Crystal	Symmetry	System	Method	Result	expt.
UV2	Fd-3m	+3% uniaxial strain along [001]	r²SCAN	mass density 11.64 g/cm³; average distance from each atom to its closest neighbor 2.695 Å; minimum first-shell coordination distance d$_{min}$ of U 2.996 Å; maximum distance from U to its first-shell neighbors 3.159 Å; avg. transverse strain ε$_T$ -0.910 %	-
intermetallic TmMn$_2$Sn$_2$	I4/mmm, No. 139	-	GGA-PBEsol	mass density 8.583 g/cm³; average distance from each atom to its closest neighbor 2.706 Å; a 4.075 Å; unit-cell edge length c 12.03 Å; mean bond length between the Sn site and its 5 nearest neighbours 2.634 Å	-
La2ZrSn2	Immm	-	r²SCAN	mass density 6.587 g/cm³; average distance from each atom to its closest neighbor 3.123 Å; a 4.550 Å; b-axis lattice constant 6.663 Å; unit-cell edge length c 10.08 Å; mean bond length between the Zr site and its 4 nearest neighbours 2.927 Å	-
Lu3Ru2Pt	P4/mmm	-	r²SCAN	mass density 13.63 g/cm³; average distance from each atom to its closest neighbor 2.875 Å; a 3.369 Å; unit-cell edge length c 9.897 Å; mean bond length between the Lu site and its 14 nearest neighbours 3.090 Å	-
Sc2Zn5Ga	Amm2	-	r²SCAN	mass density 6.221 g/cm³; average distance from each atom to its closest neighbor 2.711 Å; a 4.329 Å; b-axis lattice constant 5.762 Å; unit-cell edge length c 10.41 Å; mean bond length between the Ga site and its 12 nearest neighbours 2.851 Å	-
scandium oxide (Sc$_4$O$_3$)	I4/mmm, No. 139	-	r²SCAN	mass density 4.191 g/cm³; average distance from each atom to its closest neighbor 2.211 Å; a 4.427 Å; unit-cell edge length c 9.211 Å; mean radius of the first coordination shell around the scandium site 2.234 Å	-
BaSiN$_2$	I$\bar{4}$2d, No. 122	-	HSE	mass density 5.615 g/cm³; average distance from each atom to its closest neighbor 2.008 Å; a 5.513 Å; unit-cell edge length c 7.528 Å; mean bond length between the Ba site and its 4 nearest neighbours 2.804 Å	-
C$_4$H$_{10}$N$_{12}$O$_8$	C2/c, No. 15	at 6 GPa	r2SCAN+D3(BJ)	mass density 2.167 g/cm³; average distance from each atom to its closest neighbor 1.169 Å; minimum first-shell coordination distance d$_{min}$ of O 0.975 Å; maximum distance from O to its first-shell neighbors 1.455 Å; (V − V$_0$)/V$_0$ -18.75 %	-
Ca$_2$VInAl$_2$S$_8$	P$\bar{4}$2m, No. 111	-	HSE	mass density 2.854 g/cm³; average distance from each atom to its closest neighbor 2.384 Å; a 7.233 Å; unit-cell edge length c 6.187 Å; mean bond length between the Ca site and its 8 nearest neighbours 3.042 Å	-
intermetallic Ti$_2$Ru$_5$	R$\bar{3}$m, No. 166	-	r²SCAN	mass density 9.908 g/cm³; average distance from each atom to its closest neighbor 2.583 Å; a 2.819 Å; unit-cell edge length c 43.92 Å; mean bond length between the Ti site and its 12 nearest neighbours 2.704 Å	-
AsAl4B3N8	P3m1	-	r2SCAN+D3(BJ)	mass density 2.602 g/cm³; average distance from each atom to its closest neighbor 1.706 Å; a 2.900 Å; unit-cell edge length c 28.69 Å; mean bond length between the As site and its 3 nearest neighbours 1.923 Å	-
Pd8Cd	I4/mmm	-	r²SCAN	mass density 11.55 g/cm³; average distance from each atom to its closest neighbor 2.772 Å; a 8.400 Å; unit-cell edge length c 3.928 Å; mean bond length between the Cd site and its 12 nearest neighbours 2.806 Å	-
C$_6$H$_6$In$_2$F$_2$S$_4$	P$\bar{1}$, No. 2	at 1 GPa	HSE06+D3	mass density 2.710 g/cm³; average distance from each atom to its closest neighbor 1.380 Å; mean radius of the first coordination shell around the sulfur site 1.344 Å	-
SiO$_2$	P2$_1$/c, No. 14	-	r²SCAN	mass density 2.862 g/cm³; average distance from each atom to its closest neighbor 1.649 Å; a 3.529 Å; b-axis lattice constant 7.555 Å; unit-cell edge length c 5.231 Å; β (conventional cell) 90.01 deg	SiO2 (amorphous, fused quartz glass): density = 2.2 g/cm³ (293 K)
intermetallic Co$_3$Zn$_2$Pb	P$\bar{3}$m1, No. 164	-	r²SCAN	mass density 10.88 g/cm³; average distance from each atom to its closest neighbor 2.473 Å; a 4.174 Å; unit-cell edge length c 5.209 Å; mean bond length between the Pb site and its 8 nearest neighbours 2.586 Å	-
Zr2PdAg3Al2	P3m1	-	r²SCAN	mass density 7.614 g/cm³; average distance from each atom to its closest neighbor 2.692 Å; a 4.434 Å; unit-cell edge length c 8.534 Å; mean bond length between the Ag site and its 11 nearest neighbours 2.855 Å	-